Calculated properties

WC gives FeNi3 (Fm-3m) (remark: doubtful: it includes the strain energy of another functional's geometry) an enthalpy of mixing ΔH_mix with respect to pure Im-3m iron and Im-3m nickel of -41.84 meV per atom.

WC predicts that D03 Fe3Ni (remark: doubtful: it includes the strain energy of another functional's geometry) has an enthalpy of mixing ΔH_mix with respect to pure Im-3m iron and Im-3m nickel of 32.42 meV per atom.